With r2SCAN+SOC, we obtain for Al4Hf2ZrC6 (space group R-3m) a DOS within ~0.4 eV of E_F of 0.119 states/eV per atom.

Calculations on a Bi-for-Se substitution (next to 1 Mo and 2 V) in MoVSe4 (space group Pmma) (1 in 16) with OFR2 yield a DOS within ~0.4 eV of E_F of 0.479 states/eV per atom, a spin polarization ratio near the Fermi energy of -14.07 %, a total spin magnetic moment of the cell of 4.242 μ_B and a highest spin magnetic moment among all atomic sites of 1.107 μ_B.

Calculations on a neutral Ca-on-As antisite (9-fold site) in CaMn6As4 (space group P-6m2) (33-atom cell) with DFT (LDA) (remark: not the ground state) yield a DOS within ~0.4 eV of E_F of 0.787 states/eV per atom and a spin polarization ratio near the Fermi energy of -24.12 %.

Calculations on an In-for-Fe substitution in Fe2Al3Si (space group Fd-3m) (1 in 8) with DFT-PBEsol (remark: doubtful: the average over energy may be far from the value at the Fermi level itself, and can even change the other way) yield a DOS within ~0.4 eV of E_F of 0.539 states/eV per atom.

Calculations on a neutral S-on-Se antisite defect in Bi4SeS2 (space group R-3m) (28-atom cell) with r2SCAN+D4 yield a DOS within ~0.4 eV of E_F of 0.176 states/eV per atom.

With DFT-r2SCAN, we obtain for a Cd-for-Ga substitution (14-fold site) in ScRuGa3 (space group Pm-3m) (1 in 18) a DOS within ~0.4 eV of E_F of 0.356 states/eV per atom.

Calculations on Ge substituting for Ga in In2GaAs2Sb (space group P-3m1) (1 in 4) with DFT-HSE06 yield a DOS within ~0.4 eV of E_F of 0.384 states/eV per atom.

With OFR2, we obtain for Ta7NbPb (space group Imm2) (remark: doubtful: the cells may differ in a second way, such as a distortion that only some of them made, so their differences needn't come from the stated change) a DOS within ~0.4 eV of E_F of 0.878 states/eV per atom.

With MS-B86bl, we obtain for a Se-for-S substitution in 2H-NbS2 (1 in 16) (remark: doubtful: the cells may differ in a second way, such as a distortion that only some of them made, so their differences needn't come from the stated change) a DOS within ~0.4 eV of E_F of 0.636 states/eV per atom.

With DFT-HSE06, we obtain for a neutral Cu self-interstitial in CuMn5S8 (space group F-43m) (28-atom cell) a DOS within ~0.4 eV of E_F of 0.243 states/eV per atom, a spin polarization ratio near the Fermi energy of 98.11 %, a total spin magnetic moment of the cell of 21 μ_B and a highest spin magnetic moment among all atomic sites of 3.899 μ_B.

With r2SCAN+SOC, we obtain for famatinite-type Cu3AsSe4 a DOS within ~0.4 eV of E_F of 0.344 states/eV per atom.

Calculations on Hf2Ta2V3C7 (space group R3m) with r2SCAN-L yield a DOS within ~0.4 eV of E_F of 0.380 states/eV per atom.